When SnSSe (Cc) (-0.8% uniaxial strain along [010]) is calculated with DFT-LDA, the electron effective mass m* is 0.25 m0.